First-principles data

## gas-phase reaction AlBr3(NMe3) → AlBr3 + NMe3
CCSD(T)//PBE0-D3(BJ) results
ΔH$_{diss}$(298 K) of the bond: 183.0 kJ/mol